transition-state theory on optB88-vdW//r²SCAN+rVV10 (no better than guessing on published processes) run on bare TiN(100) versus amorphous SiO2 with 4.1 OH per nm², initial uptake of tricarbonyl(trimethylenemethane)ruthenium after the inhibitor N,N-dimethylaniline (100 Pa; a layer with a one-molecule gap in each cell wherever it stays), precursor at 10 Pa (remark: r2SCAN+rVV10 missed its lab check on sticking probabilities; first steps on ideal surfaces, not a film's selectivity; one patch of a glass that a learned potential made; the limits are for a further step that takes 1 s or no time; the reference surface relaxed to a lower form; the slab has a lower form; this approach missed its lab check on selectivity) finished: lower limit of log10 of the uptake rate on TiN(100) over that on SiO2 (150 °C) = 2.8, lower limit of log10 of the uptake rate on TiN(100) over that on SiO2 (250 °C) = -0.2, lower limit of log10 of the uptake rate on TiN(100) over that on SiO2 (350 °C) = -2.0, upper limit of log10 of the uptake rate on TiN(100) over that on SiO2 (150 °C) = 4.6, upper limit of log10 of the uptake rate on TiN(100) over that on SiO2 (250 °C) = 6.3, upper limit of log10 of the uptake rate on TiN(100) over that on SiO2 (350 °C) = 7.2